DFT results

[r2SCAN+rVV10 shifted to the HSE06 gap] C12H10Cl2HgN4O2 in P2/c: refractive index at 589 nm (at 16° from c) = 1.72, refractive index at 589 nm (along b) = 1.81, refractive index at 589 nm (at 28° from a) = 2.12
[r2SCAN+rVV10 shifted to the HSE06 gap] K₂MoOS₃ in Pnma: refractive index at 589 nm (along a) = 2.56, refractive index at 589 nm (along b) = 2.62, refractive index at 589 nm (along c) = 2.15
[r2SCAN shifted to the HSE06 gap] BiIrO₆Y in P3̄1c: refractive index at 589 nm (across c) = 2.09, refractive index at 589 nm (along c) = 2.02
[r2SCAN shifted to the HSE06 gap] Mg2PtO4 in Imma: refractive index at 589 nm (along a) = 2.03, refractive index at 589 nm (along b) = 2.19, refractive index at 589 nm (along c) = 2.15